Simulation summary

formula	symmetry	case	theory	remark	result
a-GaZnO (Ga:Zn = 5:1)	-	Ga atom (bonded to 5 O; 3.92 Å from the defect) at an O vacancy holding two H (charge +2; as one H on metal and a hydroxyl; the missing O was bonded to 3 Ga; nearest metals Ga at 1.9 Å, Ga at 2.0 Å, Ga at 2.1 Å, Zn at 3.0 Å and Ga at 3.1 Å)	HSE06 on r²SCAN geometries	such values missed their lab check; a learned potential made the glass	⁷¹Ga C_Q -17.7 MHz
V	Im-3m, No. 229	interstitial F atom, in equilibrium with HF and H2 at 1 bar each, compound phases excluded	RPBE on rescaled r²SCAN geometries	not checked against measurements; run without spin, though r2SCAN would give the crystal moments	log10 of the fluorine solubility (atoms per host atom) at 100 °C -18.6; log10 of the fluorine solubility (atoms per host atom) at 400 °C -12.2; log10 of the fluorine solubility (atoms per host atom) at 800 °C -9.1
Zn2SnO4	P4122	F on O's site, on the 8d site with 3 Zn + 1 Sn neighbours at a mean 2.04 Å, in the growth that favours it most, with chemical potentials relative to the elements of -3.66 eV for F and -2.81 eV for O	r²SCAN with HSE06 band edges + a hydrogenic model with r²SCAN's band mass	not checked against measurements	E_form at the VBM (q = 0) 0.66 eV
interstitial O in amorphous InGaZnO4	-	charge -2, as an oxide ion, with O bonded to Ga at 1.86 Å, Ga at 1.95 Å, Zn at 2.00 Å	r²SCAN	a learned potential made the glass	highest harmonic wavenumber of the defect with the host atoms frozen 598 cm-1; net Bader charge of that oxygen atom -1.32 e